Computed values

The etch step (*O)3Si(CF3) + HF(g) → (*O)2SiF(CF3) + *OH (HF breaking the Si-O back bond) on low-cristobalite SiO$_{2}$(101) carrying 4.9 single silanol (≡Si–OH) sites per nm² (cell area 1.63 nm²) was studied in r2SCAN+rVV10, where its ΔE$_{ZPE}$, adsorbed reactant to TS equals -0.08 eV, its zero-point energy correction to the TS energy with respect to the isolated reactants equals 0.00 eV, its zero-point energy correction to the adsorption energy prior to reaction equals 0.08 eV and its ΔZPE_rxn (separated reactants → product) equals 0.08 eV. Within r2SCAN+rVV10, the etch step (*Si)GeH2Cl → *SiH + GeHCl(g) (GeHCl leaving) on slab of Si(111) whose top-layer atoms are each capped with one H (cell area 1.15 nm²) (remark: the saddle covers only part of the step) is found to have a zero-point correction to the activation barrier of -0.07 eV. The etch step (*Ge)SiCl3 → *GeCl + SiCl2(g) (SiCl2 leaving; once the site has reacted with 2 Cl2) on Cl-covered Si$_{0.5}$Ge$_{0.5}$(100) surface (2×1, 1 Cl on each dimer atom) (at the Si that starts bonded to Cl at 2.07, Cl at 2.07, Cl at 2.08, Cl at 2.69 and Ge at 2.55 Å, whose 2.07 Å bond breaks, whose 2.55 Å bond breaks, 1.22 nm² cell) was studied in r2SCAN+rVV10 (remark: includes the strain of a crowded layer; one random arrangement of the alloy), where its zero-point correction to the activation barrier equals -0.03 eV.